Calculated properties

According to LDA, the (100) face of Ba-Mg-Au-Zn compound BaMgAu₂Zn (#119) (film thickness 6.5 Å) has a computed VBM–CBM gap of 0.00 eV. According to r2SCAN, a Cr atom occupying a Cd lattice site in B1 CdS (substituted fraction x = 1/27) (remark: doubtful: the moment doesn't fit the electron count, so bands are partly filled on this k-mesh) has a net spin magnetic moment per cell of 3.25 Bohr magnetons and a largest local spin magnetic moment μ_spin of 3.212 Bohr magnetons. According to r2SCAN, the (10-10) face of Ti-V compound TiV₂ (#194) (film thickness 13.0 Å) has a mean nearest-neighbour distance of 2.528 Å, a film thickness measured between the outermost atomic centers of 11.41 Å and a closest atom–atom distance of 2.133 Å. According to HSE06, the AuSrSbSe₃ (010) surface (#11) (film thickness 8.0 Å) (remark: doubtful: it includes the strain energy of another functional's geometry) has a surface energy per unit area of 0.06 J/m2.